A pair made of a Zr substitutional on Al and a La substitutional on Al in α-alumina (charge +2, spin 1/2, about C1 symmetry, nucleus: La with 11 O at 2.13 to 3.07 Å, part of the defect, 4.13 Å from the atom with the most spin) was studied in r²SCAN on HSE06 geometries, where its local spin population from Voronoi analysis equals 0.035 electrons.
A Zn atom (bonded to 4 O; 2.39 Å from the defect) at interstitial H (charge +1; as a hydroxyl; nearest metals Zn at 2.4 Å, Zn at 2.4 Å, Zn at 2.5 Å, Zn at 2.8 Å and Zn at 2.8 Å) in amorphous indium-zinc oxide (1:5 In:Zn) was studied in LAK on r²SCAN geometries (remark: such values missed their lab check; a learned potential made the glass), where its ⁶⁷Zn NQCC (C_Q) equals 26.9 MHz.
Within LAK on r²SCAN geometries, a Zn atom (bonded to 4 O; to 5 O without the defect; 2.20 Å from the defect) at an O vacancy holding two H (charge +2; as one H on metal and a hydroxyl; the missing O was bonded to 2 In and 2 Zn; nearest metals In at 2.1 Å, In at 2.1 Å, Zn at 2.2 Å, Zn at 2.5 Å and Ga at 3.4 Å) in melt-quenched amorphous InGaZnO₄ (quench rate 3 K/ps) (remark: such values missed their lab check; a learned potential made the glass) is found to have a ⁶⁷Zn NQCC (C_Q) of 29.7 MHz.
A pair made of a Ta substitutional on Hf and a La substitutional on Hf in o-hafnium oxide (Pca2₁, orthorhombic) (charge -3, spin 1/2, about C1 symmetry, nucleus: Hf with 7 O at 2.07 to 2.50 Å, 3.05 Å from the atom with the most spin) was studied in HSE06 (remark: hardly checked against measurements for such a metal; the electron may be partly the host's own; the isotropic part lacks core polarization), where its Hf-177 isotropic HFCC equals 30.2 MHz and its dipolar ¹⁷⁷Hf hyperfine coupling constant T (A∥ = a_iso + 2T) equals 4.30 MHz.
Within r²SCAN ΔSCF on HSE06 geometries, a Si atom (bonded to 1 O at 1.68 Å, 2 Si at 2.34 to 2.46 Å and 1 Ge at 2.44 Å; 1.4 Å from the defect's centre; 0.9 Å into the amorphous SiO2 from the interface) at an O vacancy (charge 0; 1.8 Å into the amorphous SiO2 from the interface) in a stack of SiO2 on Si0.75Ge0.25(001) strained to Si (remark: atoms' shifts narrowly missed their lab check; one small model of the interface; the alloy is an ordered stand-in; the frozen core made Si's shifts 12% too large in test molecules) is found to have a Si 2p core-level shift (CLS) referenced to the same atom in the defect-free cell of -0.69 eV.
The reaction O-H* + Ti(OiPr)4 → O-Ti(OiPr)3* + iPrOH (first ligand exchange) on hydroxylated wurtzite ZnO(0001), with 5.6 bridging OH per nm² (1.08 nm² cell) was studied in rev-vdW-DF2//r²SCAN+rVV10 (remark: r2SCAN+rVV10 missed its lab check on barriers; crowded by its periodic images; the polar slab has an unscreened field), where its surface reaction barrier from the adsorbed reactant, E_act equals 0.72 eV, its energy of the transition state above the separated reactants equals -1.43 eV and its E_b,rev referenced to the adsorbed products equals 0.19 eV.
The band of the rock of CH3 bonded to N (mixed with the antisymmetric deformation of CH3 bonded to N; the highest in wavenumber of 3 such; 3 modes per cell) at the reacting site after the step Zn-O-H* + Hf(NMe2)4 → Zn-O-Hf(NMe2)3* + HNMe2 (earlier: ZnMe2 binds at O-H and loses Me as CH4, then H2O replaces the grafted group's Me with OH, releasing CH4) on alpha-cristobalite SiO₂ (101) surface carrying 4.9 × 10¹⁴ single silanols/cm² (cell area 1.6 nm²) was studied in r²SCAN+rVV10 (remark: such values missed their lab check in r2SCAN+rVV10; the product may have lower forms), where its intensity-weighted mean harmonic frequency equals 1277 1/cm.
A Co atom (bonded to 2 C, and to 4 Co of the surface) of intact adsorbed CoCp2 on bare Co(0001) (coverage 1.19 per nm²) was studied in PBEsol ΔSCF on r²SCAN+rVV10 geometries (remark: its lab check passed, but had no case like this; partly dissociated, with a bond stretched by over 18%; its calibration, in a metal, may not carry over; at best metastable, as a reacted form is lower; about the mean of a spin-split line; less sure for a transition metal in a compound), where its Co 2p3/2 binding energy (referenced to the Fermi level, calibrated to one measured line) equals 777.71 eV.
Within TASK on r²SCAN geometries, AlN (P63mc) with P on 2.78% of the N sites (1.3×10²¹ cm⁻³) (periodic array of neutral dopants, at the undoped r2SCAN lattice, no spin-orbit coupling) (remark: not checked against measurements) is found to have a number of free carriers per dopant atom in the host bands of 0.00.
the reaction Ru(tmm)(CO)3* → Ru(CH2C(CH)CH2)(CO)3* + H* on Ru(10-15) precovered with 8.9 CO per nm² (1.69 nm² cell, tmm: trimethylenemethane) was studied in harmonic transition-state theory on RPBE//rev-vdW-DF2 (remark: may be too fast, as any rise to the separated fragments isn't counted), where its log10 of the reactive uptake coefficient at 300 °C, excluding site blocking by the layer equals -31.2.
Within r2SCAN, cubic ScN (scandium nitride) (Fm3̄m, cubic) (under uniaxial tension along [100], all other stress components relaxed) (remark: past the first instability in r2SCAN) is found to have a σ_true (tension, ε = 5%) of 13.7 GPa, a σ_true (tension, ε = 7.5%) of 17.8 GPa, a σ_true (tension, ε = 10%) of 20.6 GPa, a σ_true (tension, ε = 12.5%) of 22.4 GPa, a σ_true (tension, ε = 15%) of 23.5 GPa and a σ_true (tension, ε = 17.5%) of 24.0 GPa.
A pair made of H at an interstitial site and a N substitutional on O in hafnon (hafnium silicate) (ground-state configuration in each charge state) was studied in HSE06 (remark: not checked against measurements), where its hydrostatic strain-induced shift in formation energy for charge state q = +2 at ΔV/V = -1.5%, with E_F at the valence band maximum equals 101 meV, its hydrostatic strain-induced shift in formation energy for charge state q = +2 at ΔV/V = +1.5%, with E_F at the valence band maximum equals -110 meV, its strain-induced shift in formation energy under -2% in-plane biaxial strain on (001), q = +2, E_F = E_VBM equals 75 meV, its strain-induced shift in formation energy under +2% in-plane biaxial strain on (001), q = +2, E_F = E_VBM equals -130 meV, its ΔE_form (-1% strain, uniaxial stress ∥ [100], q = +2, E_F at VBM, most stable orientation) equals -4 meV and its ΔE_form (+1% strain, uniaxial stress ∥ [100], q = +2, E_F at VBM, most stable orientation) equals -51 meV.